DFT results

Task: estimate the HSE06 on r2SCAN geometries result for an O atom (bonded to 2 In and 1 Ga at 1.83 to 2.12 Å) in amorphous InGaZnO4 (cooled at 3 K/ps) (defect-free, quenched sample 2) (remark: such values missed their lab check; a learned potential made the glass).
Answer: quadrupole coupling C_Q of ¹⁷O 5.85 MHz